Crystal; Space group; System; Method; Remark; Result
elementary step SiHI* → SiH* + I* on the Si-terminated (210) surface of HfSi (cell with b < c < a); -; -; rev-vdW-DF2; -; "breaking Si-I bond distance at the TS 3.46 angstrom; abs(ν_imag) at the TS, rigid slab 31 cm⁻¹; net QTAIM charge on the adsorbate in the transition state -0.83 e; ZPVE correction to the forward barrier height -0.01 eV"
the gas-phase ion-pair formation e⁻ + Ni(allyl)(hfac) → Ni(allyl)⁺ + hfac⁻ + e⁻; -; hfac: hexafluoroacetylacetonato; ωB97M-V//ωB97X-D3(BJ); not checked against measurements; reaction threshold energy from thermochemistry at 0 K 7.56 eV
4H-SiC; P63mc; N on C's site next to interstitial N, on the quasi-cubic site of C, net spin 1 μB at charge +1 and 0 μB at charge 0, in a metastable form at charge 0; hybrid DFT (HSE06); "it has rearranged away from the named sites; the carrier changes its orbital on the way; from an extrapolated curve; such barriers missed their lab check, and real ones can be far lower"; hole capture barrier Eb (classical, CCD, initial charge state q = 0) 0.01 eV
adsorbate-free Co(0001); -; "band of the bend of CH bonded to two C and Co (the 3rd highest in wavenumber of 3 such; 2 modes per cell) at the reacting site after the step aniline → NHPh* + H* (aniline dissociates at a bond to H), lateral cell size 0.8 nm²"; r²SCAN+rVV10; the product may have lower forms; relative contribution of the named vibration to the band 75 %
β-Si3N4(0001) with 6.0 NH2/nm² and 6.0 NH/nm²; -; "band of the wag of NH2 bonded to two Si (mixed with the twist of NH2 bonded to two Si; one mode per cell) at the reacting site before the step N-MoCl4* + NH3 → N-MoCl3(NH2)* + HCl (earlier: MoCl5 binds at N-H and loses Cl as HCl; one surface proton had also moved), lateral cell size 1.5 nm²"; DFT (PBEsol); such values missed their lab check in r2SCAN+rVV10; vibrational frequency in the harmonic approximation 1247 cm⁻¹
beta-Ga2O3; C2/m; C-Ti pair (CO–TiGa), charge 0, spin 1/2, on the Ga site with 6 O at a mean 2.00 Å and the O site with 3 Ga at a mean 1.87 Å, about Cs symmetry, nucleus: Ga with 4 O at 1.83 to 1.87 Å, 3.32 Å from the atom with the most spin, mean of 2 alike; r²SCAN on HSE06 geometries; this charge is never the stable one; "⁶⁹Ga quadrupolar coupling constant CQ 13.3 MHz; spin density integrated over the atom's Voronoi cell -0.001 electrons"
reaction TiBr4* + H* → TiBr3* + HBr* on Si-terminated C54-TiSi2(111) precovered with 17.6 H per nm²; -; simulation cell of 1.36 nm² in the surface plane; harmonic transition-state theory on RPBE//rev-vdW-DF2; "the surface itself rearranges; an adsorbed state may be short-lived; the layer has a lower arrangement that the search missed; the barrier may be too high, as the path starts above the reactants' lowest state; the layer rearranges into a higher form than its reference, and a lower one may exist; the search may have missed a lower arrangement of the layer; may include a further rebuilding of the surface; the path's real top is probably higher; only an estimate, as no saddle converged; may be too fast, as any rise to the separated fragments isn't counted"; "log10 of the forward rate constant in site⁻¹ s⁻¹ at 200 °C and unit coverages -15.1; log10 of the forward rate constant in site⁻¹ s⁻¹ at 300 °C and unit coverages -10.2; log10 of the forward rate constant in site⁻¹ s⁻¹ at 400 °C and unit coverages -6.7"
non-crystalline In-Ga oxide of metal composition In:Ga = 2:1; -; O atom (bonded to 1 In and 2 Ga at 1.86 to 2.17 Å), no defects, quench #8; r²SCAN with semicore states; "such values missed their lab check; a learned potential made the glass; the sign means little, as η is near 1"; ¹⁷O quadrupole coupling constant (C_Q) -4.91 MHz
the aqueous cleavage of the Si-O bond of SiF3-OSiH3 (a cluster model of SiO2) by OH⁻; -; no further explicit waters, etchant at 1 mol/L, associative path; ωB97M-V/SMD//B3LYP-D4; "this method missed its lab check; the change with temperature is unreliable; with so few waters the barrier may be far off"; "Gibbs free energy of activation ΔG‡ at 80 °C for the greatest climb from the reactants or any previously reached minimum 92.8 kJ mol⁻¹; per-bond log10 TST rate (rate in s⁻¹) for 1 M etchant at T = 80 °C -0.9"
amorphous Ga-Zn oxide (Ga:Zn = 2:1); -; "Ga atom (bonded to 4 O; 2.51 Å from the defect) at interstitial H (charge -1; as H on metal; nearest metals Ga at 1.5 Å, Ga at 2.5 Å, Ga at 2.8 Å, Ga at 3.0 Å and Ga at 3.1 Å)"; HSE06 on r²SCAN geometries; "such values missed their lab check; a learned potential made the glass; usually not the lowest form at this charge"; ⁷¹Ga quadrupole coupling constant (C_Q) -7.6 MHz
a regular Hf-O bond near the interface of amorphous HfO2 on monolayer MoS2; -; 1.6 Å into the amorphous HfO2 from interface 1, total charge 0, reaction: Hf-O + H2 → Hf-H + H-O; r²SCAN+rVV10 + transition-state theory with a kT/h prefactor; "one path at one site in one model; not checked against measurements"; "common logarithm of the forward rate coefficient in s⁻¹, with zero-point correction, at 125 °C 7.1; common logarithm of the forward rate coefficient in s⁻¹, with zero-point correction, at 400 °C 9.7"
non-crystalline Ga-Zn oxide of metal composition Ga:Zn = 5:1; -; "Ga atom (with a share of the trapped electrons; neighbours O at 1.85, 1.97 and 2.01 Å; nearest metal Ga at 2.51 Å; 1.44 Å from the defect) at an O vacancy (charge 0; the missing O was bonded to 3 Ga; nearest metals Ga at 1.3 Å, Ga at 1.4 Å, Ga at 3.0 Å, Ga at 3.2 Å and Ga at 3.5 Å)"; DFT (r2SCAN); "not checked against measurements; a learned potential made the glass; includes a lasting rearrangement of the glass; with the core hole its sign may differ"; "initial-state Ga 1s core-level binding energy shift relative to the Ga average in the defect-free film 0.28 eV; change in the atom's initial-state Ga 1s binding energy on introducing the defect -0.07 eV"
Rh(CH2CHCH2)(CO)2(ads) on (Al,Rh)-terminated RhAl(110) with H preadsorbed at 7.9 nm⁻²; -; simulation cell of 1.01 nm² in the surface plane; rev-vdW-DF2; -; "shortest interfacial Rh–Al bond, adsorbate Rh to surface Al 2.46 angstrom; d_min(Rh_ads-Rh_surf) 2.81 angstrom; shortest interfacial C–Rh bond, adsorbate C to surface Rh 1.99 angstrom; max. Rh-C bond length (adsorbate) 2.20 angstrom; d(C–C) in the adsorbate 1.41 angstrom; intra-adsorbate C–O bond length 1.18 angstrom"
Si2N2O; Cmc21; Al-Al pair (AlSi–AlSi), charge -1, spin 1/2, about C1 symmetry, nucleus: N with 1 Si at 1.73 Å and 2 Al at 1.87 to 1.88 Å, with the most spin; r²SCAN on HSE06 geometries; in a test radical the isotropic part was over 25% off the all-electron value; "isotropic ¹⁴N hfcc 44.2 MHz; axial part b of the ¹⁴N hyperfine interaction (A∥ = a_iso + 2b) 36.6 MHz"
bare Pt(111); -; ordered monolayer of the alcohol C18H38O (R-OH → RO* + ½ H2, R = octadecyl); optB88-vdW on rev-vdW-DF2 geometries; "not checked against measurements; a small difference, which magnifies errors"; "reaction energy ΔEr per molecule inserted into the monolayer (from 3.75 to 4.28 molecules/nm², negative if downhill) -1.1 eV; reaction energy ΔEr per molecule inserted into the monolayer (from 4.28 to 5.00 molecules/nm², negative if downhill) -1.4 eV"
alpha-Al2O3; R-3c; Ge-vacancy pair (GeAl–VO), spin-polarized, total moment 1 μB at charge state -2 and 0 μB at charge state -3; hybrid DFT (HSE06); "the same atoms are lower as another defect; such barriers missed their lab check, and real ones can be far lower"; "classical barrier for electron capture at charge state -2 (configuration-coordinate diagram) 0.01 eV; Marcus barrier for electron capture in charge state -2 0.01 eV"
hydroxylated m-HfO2(-111) with 2.3 terminal and 2.3 bridging OH groups per nm²; -; "band of the C-H stretch of CH3 bonded to Al and Hf (the lower in wavenumber of 2 such; one mode per cell) at the reacting site after the step O-H* + AlMe3 → O-AlMe2* + CH4, lateral cell size 1.3 nm²"; DFT (PBEsol); "not checked against measurements; the product may have lower forms"; out-of-plane IR intensity per cell 5.8 km/mol
In-Ga-Zn oxide (amorphous, 2:1:3 metal atomic ratio); -; "O atom (bonded to 2 In and 2 Zn; 3.49 Å from the defect) at an O vacancy holding one H (charge -1; as H on metal; the missing O was bonded to 1 In and 3 Zn; nearest metals In at 1.6 Å, Zn at 2.0 Å, Zn at 2.0 Å, Zn at 2.2 Å and Zn at 3.1 Å)"; LAK on r²SCAN geometries; "such values missed their lab check; a learned potential made the glass; it may ionize in a larger cell; metals trap two of the electrons, and in HSE06 such forms are almost never as stable as charge +1"; ¹⁷O quadrupole coupling constant (C_Q) 3.96 MHz
cleavage of the Si–O bond by H3PO4 in water for the Si(OSiH3)(OH)2-OSiH3 cluster model of SiO2; -; plus 2 explicit H2O, etchant conc. 1 M, proceeding associatively; r²SCAN-D4/SMD//B3LYP-D4; this method missed its lab check; "Gibbs free energy of activation ΔG‡ at 25 °C for the greatest climb from the reactants or any previously reached minimum 60.3 kJ mol⁻¹; per-bond log10 TST rate (rate in s⁻¹) for 1 M etchant at T = 25 °C 2.2"
SiO2 on GaN(1-100); -; "O atom (bonded to 1 Si at 1.60 Å and 1 Ga at 1.84 Å with an angle of 130°; 5.0 Å from the defect's centre; 0.9 Å into the amorphous SiO2 from the interface) at an N vacancy (charge +1; 3.4 Å into the GaN from the interface) in a stack"; HSE06 ΔSCF; "atoms' shifts narrowly missed their lab check; one small model of the interface"; O 1s core-level shift (CLS) referenced to the same atom in the defect-free cell 0.58 eV
In-Ga-Zn oxide (amorphous, 10:1:1 metal atomic ratio); -; O atom (bonded to 3 In and 1 Zn at 2.05 to 2.26 Å), no defects, quench #7; r²SCAN with semicore states; "such values missed their lab check; a learned potential made the glass"; ¹⁷O quadrupole coupling constant (C_Q) -1.44 MHz
cubic In2O3; -; N substitutional on O (NO), spin-polarized, total moment 1 μB at charge state 0 and 0 μB at charge state -1; hybrid DFT (HSE06); "the host also self-traps holes; such barriers missed their lab check, and real ones can be far lower"; "hole capture barrier Eb (classical, CCD, initial charge state q = -1) 0.47 eV; Marcus barrier for valence-band hole capture by the -1 charge state 0.20 eV"
short-circuited Ru/wz-AlN/Ru heterostructure with all layers (0001)-oriented; -; 8 cation planes thick, hcp Ru strained to fit the film, abrupt single-domain model, with 1 N added for each outermost cation at its top interface, polarized toward the top interface; LDA on r²SCAN+rVV10 geometries; "not checked against measurements; includes any change in the interface's reconstruction"; nitrogen addition energy measured from the stoichiometric interface, with an uncorrected N2 reference at 0 K -1.33 eV per N added
thermal ALD of CoSi2 on Co/Si-terminated CoSi2(110) from Co(iPr-amd)2, then Si2Cl6, then H2; -; doses: 10 Pa for 2 s then 100 Pa for 10 s then 100 Pa for 10 s, with 5 s purges, iPr-amd: N,N'-diisopropylacetamidinate; a mean-field microkinetic model on r²SCAN+rVV10//rev-vdW-DF2 (worse than guessing on published processes); "this model missed its lab check; the precursor already loosens a ligand as it lands; the model has no sink for the precursor's carbon, so any that stays limits growth; the precursor may be bound too weakly, as this method favours another spin; no growth of CoSi2, with solid Si3N4 favoured; that may be false, as this functional puts deposition too far uphill"; "net Co growth per cycle at 100 °C 0.00 atoms/nm²; net Si growth per cycle at 100 °C 0.00 atoms/nm²; net Co growth per cycle at 200 °C 0.00 atoms/nm²; net Si growth per cycle at 200 °C 0.00 atoms/nm²; net Co growth per cycle at 300 °C 0.0068 atoms/nm²; net Si growth per cycle at 300 °C 0.014 atoms/nm²"
a free-standing (101) film of 6 cation layers cut from rutile (P42/mnm) GeO2; -; 2×1 cell, with 2 × (O added as a peroxide) on each face per 46 Å² cell; r²SCAN+rVV10; "the same calculation in HSE06 missed its lab check; the k-mesh can miss a band edge"; mean bulk-based ionization potential (IP) of the top and bottom surfaces 9.08 eV
interstitial H near the interface of amorphous SiO2 on monolayer MoS2; -; 0.4 Å into the monolayer MoS2 from interface 1, bonded to 1 O at charge +1, bonded to 1 S at charge -1; TASK; "one site in one model; a metastable level in HSE06; the same calculation in HSE06 missed its lab check"; ε(0/-1) − E_VBM (monolayer MoS2) 1.66 eV
fluorinated rutile TiO2(110) surface with 5.2 terminal and 5.2 bridging F atoms per nm²; -; etch step *TiF + HF(g) → *TiF-F + H (on 1 O) (HF splitting its H-F bond), lateral cell area of 1.15 nm²; ωB97M-V//r²SCAN+rVV10; "not checked against measurements; sensitive to the slab's thickness; the surface is metastable, as it has a lower form"; "E_ads of the reactant prior to reaction (more negative = stronger binding) -0.26 eV; reaction energy from the separated reactants to the product 0.74 eV"
clean a-InGaZnO4; -; "band of the antisymmetric C-H stretch of CH3 bonded to two Zn (the lower in wavenumber of 2 such; one mode per cell) at the reacting site after the step AlMe2* → AlMe* + Me* (earlier: AlMe3 monomer dissociates at its bond to Me), lateral cell size 1.2 nm²"; r²SCAN+rVV10; "such values missed their lab check in r2SCAN+rVV10; one small patch, and a learned potential made the glass; the product may have lower forms"; "vibrational frequency in the harmonic approximation 3031 cm⁻¹; Morse estimate of the anharmonic vibrational wave number 2904 cm⁻¹; harmonic frequency with H replaced by D 2236 cm⁻¹"
gas-phase dissociative ionization e⁻ + TeMe(NiPr2) → Te(NiPr2) + CH3⁺ + 2 e⁻; -; -; B2GP-PLYP-D3(BJ)//ωB97X-D3(BJ); not checked against measurements; reaction threshold energy from thermochemistry at 0 K 11.71 eV
non-crystalline In-Zn oxide of metal composition In:Zn = 1:5; -; "Zn atom (neighbours O at 1.97, 1.98 and 2.01 Å; H at 1.64 Å; nearest metal Zn at 2.93 Å; 1.64 Å from the defect) at an O vacancy holding one H (charge -1; as H on metal; the missing O was bonded to 2 In and 2 Zn; nearest metals Zn at 1.8 Å, Zn at 2.0 Å, In at 2.3 Å, In at 2.7 Å and Zn at 3.4 Å)"; DFT (r2SCAN); "not checked against measurements; a learned potential made the glass; it may ionize in a larger cell; metals trap two of the electrons, and in HSE06 such forms are almost never as stable as charge +1; without the cell's charged background, about 0.2 eV higher per unit of positive charge; with the core hole its sign may differ"; "initial-state Zn 1s core-level binding energy shift relative to the Zn average in the defect-free film 0.42 eV; change in the atom's initial-state Zn 1s binding energy on introducing the defect 0.59 eV"
third intermediate in the aqueous cleavage of the Ge-Ge bond of Ge(OH)2F-GeH3 (a cluster model of germanium) by F⁻; -; "3 further explicit waters, etchant at 1 mol/L, associative path; at this point: with the bond broken and a new group on the center"; ωB97M-V/SMD//B3LYP-D4; -; "IAO charge on the central Ge atom 1.83 e; IAO partial charge of the leaving germanium atom -0.34 e"
oxygen vacancy with H added, close to the interface between Al2O3 and As-terminated In0.5Ga0.5As(001); -; 5.2 Å inside the amorphous Al2O3 layer from interface 1, the top As-terminated (001) In0.5Ga0.5As face; hybrid DFT (HSE06); "one site in one model; shallow levels aren't counted"; charge state stable throughout the band gap of In0.5Ga0.5As 1 e